DFT results

- tetragonal NbAs in I41md, freestanding (001) thin film (t = 2.95 nm), 20 atomic planes, different top and bottom terminations (top: Nb), ordered array of 8.3 F adatoms per nm² on the upper surface: r²SCAN vertical distance of fluorine above the slab's uppermost atom 1.42 Å, shortest F–Nb adsorbate–substrate distance 2.24 Å
- gas-phase dissociative electron attachment e⁻ + TeMe(OSiMe3) → TeMe⁻ + OSiMe3: ωB97M-V//ωB97X-D3(BJ) (remark: not checked against measurements) E_th (thermochemical, 0 K) 1.10 eV